crystal & symmetry & case & theory & remark & calculated VBM–CBM gap [eV] & measured \\
\hline
tetragonal ZnMnLa$_{6}$N$_{2}$ & I4/mmm, No. 139 & - & PBEsol+SOC & - & 0.00 & - \\
tetragonal AlNaSe$_{2}$ & I$\bar{4}$2d, No. 122 & - & GW (G0W0@HSE06) & - & 4.64 & - \\
tetragonal Ga$_{6}$PdY & P4/mmm, No. 123 & - & DFT (LDA) & - & 0.00 & - \\
orthorhombic SnMgO$_{3}$ & Cmcm, No. 63 & - & DD-r²SCANH & - & 5.19 & SnMgO3 (phase not stated): optical gap = 3.38 eV (film, direct allowed, spray-deposited from 1:1 Mg:Sn solution, annealed at 500 C, Tauc plot) \\
Y3Lu3Al2O2 & Fmmm & - & DFT-HSE06 & - & 0.00 & - \\
tetragonal Ga$_{7}$PSb$_{6}$ & I$\bar{4}$m2, No. 119 & - & DFT-HSE06 & - & 0.80 & - \\
tetragonal RuSrBa$_{2}$O$_{6}$ & I4/m, No. 87 & (001) plane strained biaxially by -1% & DFT-HSE06 & not the ground state; doubtful & 0.72 & - \\
cubic ZnNiCoZr & F$\bar{4}$3m, No. 216 & - & rSCAN & - & 0.00 & - \\
monoclinic ordered HgBr$_{1.5}$I$_{0.5}$ & Cm, No. 8 & under an applied pressure of 2 GPa & DFT (LDA) & doubtful & 0.79 & - \\
rhombohedral SnCaLa$_{2}$O$_{6}$ & R$\bar{3}$, No. 148 & lattice fixed to that of La$_{2}$PbSnO$_{6}$ & DFT (LDA) & - & 3.54 & - \\
orthorhombic AgPt$_{3}$Mo$_{4}$ & Cmm2, No. 35 & - & DFT-r2SCAN & - & 0.00 & - \\
rhombohedral In$_{4}$Cu$_{3}$ & R$\bar{3}$m, No. 166 & - & HISS & - & 0.00 & - \\